Simulation summary

Zr2GeSiO8 [I-4], -1.5% equibiaxial strain in (110)
functional: DFT (PBE)
volume: 10.2 A^3/atom

AgCo2Ta [P4/mmm]
functional: MS2
calculated band gap: 0.00 eV

Ge2Au2Te5 [P-3m1]
functional: RPBE
remark: doubtful: it includes the strain energy of another functional's geometry
E_f: 0.01 eV atom⁻¹

GeSiO4 [Cmmm]
functional: SevenNet-l3i5+D3(BJ) (machine-learned potential)
volume: 8.6 A^3/atom